DFT results

At the r2SCAN-D4//ωB97X-D3(BJ) level, the gas-phase ligand exchange Mo(CH2CHCH2)Cp(CO)2 + SiH2Cl2 → MoCpCl(CO)2 + SiH2ClCH2CHCH2 (remark: not checked against measurements) shows a reaction enthalpy at 298 K of 105.5 kJ/mol.

At the ωB97M-V//PBE0-D3(BJ) level, the gas-phase reaction W(OEt)6 → W(OH)(OEt)5 + C2H4 (remark: not checked against measurements) shows a reaction enthalpy at 298 K of 69.4 kJ/mol, a Gibbs energy of reaction at 298 K and 1 bar of 18 kJ/mol, a Gibbs energy of reaction at 500 K and 1 bar of -19 kJ/mol and a Gibbs energy of reaction at 700 K and 1 bar of -55 kJ/mol.

According to ωB97M-V//PBE0-D3(BJ), the gas-phase reaction BH2N(C(CH3)(NCH3))(CH3) → BHN(C(CH3)(NCH3))(CH3) + H (remark: not checked against measurements) has a reaction enthalpy at 298 K of 356.7 kJ/mol.

At the optB88-vdW//PBE0-D3(BJ) level, the gas-phase reaction WO2F → WOF + O (remark: not checked against measurements) shows a reaction enthalpy at 298 K of 735.2 kJ/mol.